Calculations on Hf(MeCp)2Me(OMe) adsorbed on TiN(111), with a full layer of O in the places of the next N (coverage 0.68 per nm², intact) with vdW-DF2 (remark: not checked against measurements; an idealized termination; a bond of the surface opens) yield an adsorbate binding energy E_b (more negative = stronger binding) of -2.10 eV.
Calculations on adsorbed SiCl₃N(CH₃)₂ on the Si-terminated (011) facet of PtSi (axes chosen so that b < a < c) with rev-vdW-DF2 (remark: this method missed its lab check) yield an adsorption energy ΔE_ads (exothermic negative) of -0.90 eV and a formation energy referenced to gas-phase CH₄, NH₃, SiH₄, HCl and H₂ of -1.99 eV.
Calculations on AlCl₃/Ni(111), clean surface (coverage 1.20 per nm², intact) with rev-vdW-DF2 (remark: the same calculation in r2SCAN+rVV10 missed its lab check; counts from the monomer, though the vapour can be largely dimers; at best metastable, as a reacted form is lower in r2SCAN+rVV10) yield an adsorbate binding energy E_b (more negative = stronger binding) of -1.83 eV.
Calculations on Al(CH₃CH(CH₂)CH₃)2I on Al-terminated γ-TiAl(110) with r2SCAN+rVV10//rev-vdW-DF2 (remark: the same calculation in rev-vdW-DF2 missed its lab check; some starts fell apart, so it may be short-lived; the slab's lower magnetic state isn't used) yield an adsorption energy ΔE_ads (exothermic negative) of -1.68 eV and a ΔE_f [Al(s), CH₄(g), HI(g), H₂(g) reference] of 3.03 eV.
With r2SCAN+rVV10, we obtain for SiHMe3 adsorbed on bare Si(100), with buckled dimers (p(2×2)) (coverage 0.85 per nm², intact) (remark: this method missed its lab check) an adsorbate binding energy E_b (more negative = stronger binding) of -0.89 eV.
With HSE06-D3//r2SCAN+rVV10, we obtain for GaEt3 adsorbed on hydroxylated monoclinic ZrO2(-111), with 4.5 bridging OH per nm² (coverage 0.75 per nm², intact) (remark: not checked against measurements; a bond of the surface opens) an adsorbate binding energy E_b (more negative = stronger binding) of -1.80 eV.
Calculations on HBr adsorbed on a freestanding MoS₂ monolayer with one S vacancy per 16 top-layer S sites (coverage 0.72 per nm², intact) with HSE06-D3//r2SCAN+rVV10 (remark: not checked against measurements) yield an adsorbate binding energy E_b (more negative = stronger binding) of -0.40 eV.
Calculations on EtSH adsorbed on dried amorphous SiO2, with strained, exposed Si and 1.4 free OH per nm² (coverage 0.69 per nm², intact) with RPA@PBEsol//r2SCAN+rVV10 (remark: the same calculation in CCSD(T)-corrected RPA+rSE missed its lab check; one small patch, and a learned potential made the glass; the surface is metastable, as it has a lower form; at best metastable, as a reacted form is lower in r2SCAN+rVV10) yield an adsorbate binding energy E_b (more negative = stronger binding) of -0.80 eV.
With rev-vdW-DF2, we obtain for CH3C(CH2)OH adsorbed on Ru(10-15) (remark: this method missed its lab check) an adsorption energy ΔE_ads (exothermic negative) of -1.94 eV and an E_f [CH₄(g)/H₂O(g)/H₂(g) reference] of 1.40 eV.
With RPBE-D3//r2SCAN+rVV10, we obtain for MeOH adsorbed on bare bixbyite Y2O3(111) (coverage 0.52 per nm², intact) (remark: at best metastable, as a reacted form is lower in r2SCAN+rVV10) an adsorbate binding energy E_b (more negative = stronger binding) of -0.90 eV.
With optB88-vdW//rev-vdW-DF2, we obtain for CH₃ on CH₂CHCH₂/Rh(111) at a precoverage of 3.0 CH₂CHCH₂/nm² (1.01 nm² cell) (remark: the same calculation in rev-vdW-DF2 missed its lab check on clean surfaces) an adsorption energy ΔE_ads (exothermic negative) of -1.95 eV and a change in adsorbate binding energy from the clean surface (positive = weakened, negative = strengthened) of 0.04 eV.
With RPBE-D3//r2SCAN+rVV10, we obtain for EtSH adsorbed on amorphous HfO2 with 6.7 F per nm² (coverage 0.84 per nm², intact) (remark: not checked against measurements; one small patch, and a learned potential made the glass; the surface is metastable, as it has a lower form) an adsorbate binding energy E_b (more negative = stronger binding) of -1.00 eV.
With rev-vdW-DF2, we obtain for iPrOH adsorbed on bare CoSi2(111), ending in a Si-Co-Si trilayer (coverage 0.91 per nm², intact) (remark: not checked against measurements) an adsorbate binding energy E_b (more negative = stronger binding) of -0.78 eV.
With RPBE//rev-vdW-DF2, we obtain for CH3OH adsorbed on Mo(110) precovered with 5.3 Br per nm² (1.12 nm² cell) (remark: the same calculation in rev-vdW-DF2 missed its lab check on clean surfaces; the layer rearranges into a higher form than its reference, and a lower one may exist) an adsorption energy ΔE_ads (exothermic negative) of 0.04 eV and a change in adsorbate binding energy from the clean surface (positive = weakened, negative = strengthened) of 0.31 eV.
With HSE06-D3//r2SCAN+rVV10, we obtain for SiMe3(NMe2) adsorbed on hydroxylated β-Ga2O3(010), with 5.8 terminal OH and 5.8 bridging OH per nm² (coverage 0.73 per nm², intact) (remark: not checked against measurements) an adsorbate binding energy E_b (more negative = stronger binding) of -0.97 eV.
Calculations on ZnEt2 adsorbed on bare InP(110) (coverage 0.68 per nm², intact) with ωB97M-V//r2SCAN+rVV10 (remark: the same calculation in r2SCAN+rVV10 missed its lab check) yield an adsorbate binding energy E_b (more negative = stronger binding) of -1.17 eV.
With RPBE//rev-vdW-DF2, we obtain for atomic Br adsorbate on the TaSi₂(10-12) surface with Si termination (remark: the same calculation in rev-vdW-DF2 missed its lab check) an adsorption energy ΔE_ads (exothermic negative) of -2.62 eV and a formation energy referenced to gas-phase HBr and H₂ of -1.03 eV.
With optB88-vdW, we obtain for SiCl₂ on the bare (001) surface of TiSi₂ in the C54 structure (coverage 0.64 per nm², intact) (remark: not checked against measurements; the thin slab distorts; the surface is metastable, as it has a lower form; at best metastable, as a reacted form is lower in r2SCAN+rVV10) an adsorbate binding energy E_b (more negative = stronger binding) of -2.77 eV.
Calculations on SiH(NMe2)3 adsorbed on amorphous Si3N4 with 4.3 NH2 and 4.3 NH per nm² (coverage 0.86 per nm², intact) with r2SCAN+rVV10 (remark: not checked against measurements; one small patch, and a learned potential made the glass; the surface is metastable, as it has a lower form) yield an adsorbate binding energy E_b (more negative = stronger binding) of -0.79 eV.
With rev-vdW-DF2, we obtain for atomic F adsorbate on the RuAl(100) surface with Al termination (remark: this method missed its lab check) an adsorption energy ΔE_ads (exothermic negative) of -5.93 eV and a formation energy referenced to gas-phase HF and H₂ of -2.04 eV.
Calculations on TaF₅ surface species on an Al₃Ta(110) slab with aluminum termination with rev-vdW-DF2 (remark: this method missed its lab check) yield an adsorption energy ΔE_ads (exothermic negative) of -2.21 eV and a formation energy, ΔE_form, using solid Ta, HF gas and H₂ gas as references of -7.53 eV.
With rev-vdW-DF2//r2SCAN+rVV10, we obtain for RuCp2 adsorbed on bare rutile SnO2(110) (coverage 0.78 per nm², intact) (remark: not checked against measurements; depends on the slab's thickness) an adsorbate binding energy E_b (more negative = stronger binding) of -1.07 eV.
Calculations on MoOCl3 adsorbed on Si-terminated tetragonal MoSi2(112) with rev-vdW-DF2 (remark: this method missed its lab check; some starts fell apart, so it may be short-lived) yield an adsorption energy ΔE_ads (exothermic negative) of -3.14 eV and a ΔE_f [Mo(s), HCl(g), H₂O(g), H₂(g) reference] of -3.56 eV.
With HSE06-D3//r2SCAN+rVV10, we obtain for Rh(acac)3 precursor on hydroxylated α-Al₂O₃(0001) (bridging OH density 15.3 per nm²) (coverage 0.73 per nm², intact) (remark: not checked against measurements) an adsorbate binding energy E_b (more negative = stronger binding) of -1.05 eV.
Calculations on Zr(NEtMe)4 adsorbed on bare bixbyite In2O3(111) (coverage 0.56 per nm², intact) with ωB97M-V//r2SCAN+rVV10 (remark: not checked against measurements) yield an adsorbate binding energy E_b (more negative = stronger binding) of -3.45 eV.
Calculations on SiBr4 adsorbed on Si-terminated ZrSi2(021) (axes c < a < b) with RPBE//rev-vdW-DF2 (remark: the same calculation in rev-vdW-DF2 missed its lab check) yield an adsorption energy ΔE_ads (exothermic negative) of 0.37 eV and an E_f [HBr(g)/SiH₄(g)/H₂(g) reference] of -2.27 eV.
With RPBE-D3//r2SCAN+rVV10, we obtain for HF adsorbed on Ge(100)-(2×1), with one SH and one H on each dimer, and every SH on the same side of the row (coverage 0.78 per nm², intact) (remark: not checked against measurements) an adsorbate binding energy E_b (more negative = stronger binding) of -0.42 eV.
Calculations on O adatom on a bare GaSb(110) slab (coverage 0.63 per nm²) with RPBE-D3//r2SCAN+rVV10 (remark: the same calculation in r2SCAN+rVV10 missed its lab check) yield an adsorbate binding energy E_b (more negative = stronger binding) of -4.47 eV and an E_ads (vs. ½ O₂) of -1.57 eV.
With RPBE-D3//r2SCAN+rVV10, we obtain for pyridine adsorbed on bare monoclinic WO3(001) (coverage 0.92 per nm², intact) an adsorbate binding energy E_b (more negative = stronger binding) of -1.20 eV.
With ωB97M-V//r2SCAN+rVV10, we obtain for SiH₄ on AlN(0001) with 75% of top Al sites capped by OH and 25% by H₂O (coverage 1.00 per nm², intact) (remark: not checked against measurements; the slab has an unscreened polarization field; the surface is metastable, as it has a lower form) an adsorbate binding energy E_b (more negative = stronger binding) of -0.24 eV.
Calculations on NH₃/Pd(111), clean surface (coverage 0.95 per nm², intact) with r2SCAN+rVV10 (remark: this method missed its lab check) yield an adsorbate binding energy E_b (more negative = stronger binding) of -1.10 eV.
Calculations on adsorbed Ir(CH₂CHCH₂)(CO)₃ on the Si-terminated (011) facet of IrSi (axes chosen so that b < a < c) with optB88-vdW//rev-vdW-DF2 (remark: the same calculation in rev-vdW-DF2 missed its lab check) yield an adsorption energy ΔE_ads (exothermic negative) of -2.82 eV and a ΔE_f [Ir(s), CH₄(g), H₂O(g), H₂(g) reference] of 6.57 eV.